{"compound": "C14H8CuN8", "space_group": "Cc", "method": "r2SCAN+rVV10 shifted to the HSE06 gap", "direct-transition absorption onset at α = 1 × 10⁴ cm⁻¹ [eV]": 3.88, "calculated absorption threshold measured from the band-gap energy [eV]": 0.21, "direct-transition absorption onset at α = 10 × 10⁴ cm⁻¹ [eV]": 5.06, "optical absorption coefficient for vertical transitions at a wavelength of 589 nm [per μm]": 0.00, "limiting efficiency of a 0.5-micrometre-thick solar cell based on the direct absorption spectrum [%]": 0.3}
{"compound": "MgNiGe₂", "space_group": "Cmcm, no. 63", "method": "DFT-r2SCAN", "C44 [GPa]": 23.2, "C55 [GPa]": 57.1, "C66 [GPa]": 25.9}
{"compound": "Tl₄PoO", "space_group": "P2₁/m, no. 11", "method": "r2SCAN+rVV10", "formation energy [eV per atom]": -0.41}
{"compound": "Na₆(PO₄)₂·H₂O", "space_group": "C2/c, no. 15", "method": "DFT-r2SCAN", "average Bader volume per Na atom [Å^3]": 8.3, "average Bader volume per H atom [Å^3]": 1.6, "average Bader volume per P atom [Å^3]": 2.8, "average Bader volume per O atom [Å^3]": 17.0}